{"formula": "TlSe-type In0.5Ga0.5Se", "case": "initial space group I4/mcm", "xc": "LDA", "remark": "doubtful: it includes the strain energy of another functional's geometry", "formation energy from the elements [eV atom⁻¹]": -0.43}
{"formula": "cubic RhFeMnGe", "sg": "F-43m", "xc": "PBEsol", "formation energy from the elements [eV atom⁻¹]": -0.26}
{"formula": "Ta2V2Si4As3P", "sg": "I4mm", "xc": "MS1", "formation energy from the elements [eV atom⁻¹]": -0.42}
{"formula": "rhombohedral cesium metaniobate", "sg": "R3m", "xc": "RPA@r2SCAN", "formation energy from the elements [eV atom⁻¹]": -2.51}
{"formula": "orthorhombic IrZrSi", "sg": "Pnma", "xc": "PET-MAD-S 1.6 (machine-learned potential)", "formation energy from the elements [eV atom⁻¹]": -1.20}
{"formula": "monoclinic PbSbSe2I", "sg": "C2/m", "xc": "PBEsol", "formation energy from the elements [eV atom⁻¹]": -0.45}
{"formula": "Li2CdSiSe4", "sg": "Pmn21", "xc": "MACE-MPA-0+D3(BJ) (machine-learned potential)", "formation energy from the elements [eV atom⁻¹]": -0.84}
{"formula": "LuCr4C4", "sg": "I4/m", "xc": "vdW-DF2", "remark": "doubtful: it includes the strain energy of another functional's geometry", "formation energy from the elements [eV atom⁻¹]": -0.19}
{"formula": "tetragonal InNi2Cu", "sg": "I-4m2", "xc": "rMS-RPBEl", "formation energy from the elements [eV atom⁻¹]": -0.01}
{"formula": "tetragonal Al5Ti4Cu", "sg": "P4/mmm", "xc": "PBEsol", "formation energy from the elements [eV atom⁻¹]": -0.39}
{"formula": "rhombohedral RuNaO3", "sg": "R-3m", "xc": "MACE-MPA-0 (machine-learned potential)", "formation energy from the elements [eV atom⁻¹]": -1.22}
{"formula": "monoclinic Ga3Al5N6Sb2", "sg": "Cm", "xc": "r2SCAN", "formation energy from the elements [eV atom⁻¹]": -0.49}
{"formula": "monoclinic Al4BaO7", "sg": "C2/c", "xc": "r2SCAN", "formation energy from the elements [eV atom⁻¹]": -3.37}
{"formula": "monoclinic SbGa3S4Te2", "sg": "Cm", "xc": "PBEsol", "formation energy from the elements [eV atom⁻¹]": -0.38}
{"formula": "tetragonal IrU2C2", "sg": "I4/mmm", "xc": "LDA", "formation energy from the elements [eV atom⁻¹]": -0.23}
{"formula": "tetragonal LiAg4Sc5", "sg": "P4/mmm", "xc": "r2SCAN+D3(BJ)", "formation energy from the elements [eV atom⁻¹]": -0.19}
{"formula": "Ti2CuAl", "sg": "Pmmm", "xc": "r2SCAN", "formation energy from the elements [eV atom⁻¹]": -0.24}
{"formula": "cubic AuNi4Ti", "sg": "F-43m", "xc": "MACE-MPA-0 (machine-learned potential)", "formation energy from the elements [eV atom⁻¹]": -0.29}
{"formula": "monoclinic Al8N2AsP3Sb2", "sg": "C2", "xc": "SevenNet-0 (machine-learned potential)", "formation energy from the elements [eV atom⁻¹]": -0.49}
{"formula": "Pb3Sn3Se5Te", "sg": "C2/m", "xc": "PBEsol", "formation energy from the elements [eV atom⁻¹]": -0.45}
{"formula": "tetragonal TaVSi", "sg": "I4/mmm", "xc": "PBEsol", "formation energy from the elements [eV atom⁻¹]": -0.23}
{"formula": "hexagonal FeGaCu2O4", "sg": "P-6m2", "xc": "r2SCAN", "formation energy from the elements [eV atom⁻¹]": -1.36}
{"formula": "MgSn2ZnTe4", "sg": "P2/m", "xc": "PBEsol", "formation energy from the elements [eV atom⁻¹]": -0.36}
{"formula": "monoclinic ZnMgSiO4", "sg": "Cm", "xc": "MACE-MPA-0+D3(BJ) (machine-learned potential)", "formation energy from the elements [eV atom⁻¹]": -2.39}